Crystal  Symmetry  System  Method  Remark  Result
ZnPtAs2  R3m  (11-20) facet, slab thickness = 4.0 Å  GGA-PBEsol  -  average nearest-neighbor distance 2.395 Å; slab thickness between the outermost nuclei 3.213 Å; shortest interatomic distance d_min 2.392 Å
NaCl-type HfC  -  (0 0 1) facet, slab thickness = 4.6 Å  GGA-PBEsol  -  average nearest-neighbor distance 2.194 Å; slab thickness between the outermost nuclei 2.221 Å; shortest interatomic distance d_min 2.194 Å
tetragonal rutile SnO2  -  (0 0 1) facet, slab thickness = 6.4 Å  GGA-PBEsol  -  average nearest-neighbor distance 1.983 Å; slab thickness between the outermost nuclei 5.104 Å; shortest interatomic distance d_min 1.964 Å
MgO  -  (10-10) film, about 14 Å thick, with Cd for the outermost Mg  GGA-PBEsol  -  average nearest-neighbor distance 1.980 Å; geometric thickness (center to center of the outermost atoms) 12.72 Å; minimum distance d_min from a substitution site to any atom in the rest of the slab 2.118 Å
PdNiGe2  P21/m  (0 1 0) facet, slab thickness = 3.6 Å  GGA-PBE  -  average nearest-neighbor distance 2.379 Å; slab thickness between the outermost nuclei 2.972 Å; shortest interatomic distance d_min 2.325 Å
PtPdTe4  P21/c  (001) surface, 13.3 Å film  GGA-PBEsol  -  average nearest-neighbor distance 2.687 Å; slab thickness between the outermost nuclei 11.68 Å; shortest interatomic distance d_min 2.649 Å
FePtNi2  Pmmm  (110) surface, 6.3 Å film  GGA-PBEsol  -  average nearest-neighbor distance 2.489 Å; slab thickness between the outermost nuclei 4.256 Å; shortest interatomic distance d_min 2.455 Å
Ba2CaB2O6  C2/m  (1 0 0) facet, slab thickness = 4.2 Å  GGA-PBEsol  -  average nearest-neighbor distance 1.707 Å; slab thickness between the outermost nuclei 3.922 Å; shortest interatomic distance d_min 1.371 Å
Li2TaNbO6  R-3  (11-20) facet, slab thickness = 10.4 Å  GGA-PBE  doubtful: the cells may differ in a second way, such as a distortion that only some of them made, so their differences needn't come from the stated change  average nearest-neighbor distance 1.904 Å; slab thickness between the outermost nuclei 10.16 Å; shortest interatomic distance d_min 1.775 Å
AgCuIn4  I422  (1 0 0) facet, slab thickness = 13.8 Å  GGA-PBE  -  average nearest-neighbor distance 2.809 Å; slab thickness between the outermost nuclei 12.51 Å; shortest interatomic distance d_min 2.744 Å
chalcopyrite MgSiAs2  -  (1 1 0) facet, slab thickness = 6.3 Å  r²SCAN  -  average nearest-neighbor distance 2.376 Å; slab thickness between the outermost nuclei 4.963 Å; shortest interatomic distance d_min 2.224 Å
ZnHg2S2Se  P3m1  (11-20) facet, slab thickness = 6.2 Å  GGA-PBE  -  average nearest-neighbor distance 2.448 Å; slab thickness between the outermost nuclei 4.872 Å; shortest interatomic distance d_min 2.283 Å
YPt2Si2  P4/nmm  (1 0 0) facet, slab thickness = 6.3 Å  GGA-PBE  -  average nearest-neighbor distance 2.549 Å; slab thickness between the outermost nuclei 4.535 Å; shortest interatomic distance d_min 2.394 Å
rocksalt InN  -  (1 1 0) facet, slab thickness = 11.5 Å  GGA-PBEsol  -  average nearest-neighbor distance 2.271 Å; slab thickness between the outermost nuclei 9.803 Å; shortest interatomic distance d_min 2.197 Å
GaAl2N3  P3m1  (11-20) facet, slab thickness = 9.4 Å  GGA-PBEsol  -  average nearest-neighbor distance 1.857 Å; slab thickness between the outermost nuclei 7.993 Å; shortest interatomic distance d_min 1.784 Å
Ga2AlAsSb2  I-4m2  (1 0 0) facet, slab thickness = 8.0 Å  GGA-PBEsol  -  average nearest-neighbor distance 2.697 Å; slab thickness between the outermost nuclei 5.691 Å; shortest interatomic distance d_min 2.597 Å